DFT results

Formula  Space group  Case  Functional  Remark  Result
SnSiTe<sub>3</sub>  #2  Sb-on-Sn substitution, 1/6 substitution  r²SCAN+SOC  doubtful: it includes the strain energy of another functional's geometry  substitution energy 0.58 eV
Zr2Sn  Pnma  -  HISS  -  average DOS within approximately ±0.4 eV of the Fermi level 0.605 states/eV per atom
Lu<sub>3</sub>Y<sub>2</sub>LaO<sub>9</sub>  #8  neutral Lu-site vacancy (site 2 of 3), calculated in a cell of 30 atoms  HSE  -  calculated widest band gap in the vicinity of the Fermi level 2.952 eV; calculated gap between the highest occupied and lowest unoccupied levels 1.596 eV; total magnetic moment per cell 3 μB; maximum local spin moment 0.855 μB
Ag<sub>3</sub>CaSr<sub>2</sub>  #164  -  r²SCAN  -  a 5.423 Å; c lattice constant 13.26 Å; density 5.303 g cm⁻³; avg. NN distance r<sub>NN</sub> 3.263 Å; minimum distance between any two atoms 3.242 Å
SnZnS2  -  Cu substituting for Zn in a sheet, 1 in 8  GGA-PBEsol  -  substitution energy 1.38 eV
Ni<sub>3</sub>CaSr  #156  -  r²SCAN  -  average DOS within approximately ±0.2 eV of the Fermi level 0.820 states/eV per atom
SnGaZn<sub>2</sub>Pd<sub>4</sub>  #123  Cd-on-Zn substitution (14-fold site), 1/8 substitution  GGA-PBEsol  -  substitution energy 0.14 eV
Ni<sub>8</sub>Si<sub>7</sub>Ge  #146  -  LDA  doubtful: it includes the strain energy of another functional's geometry  formation energy from the elements -0.45 eV per atom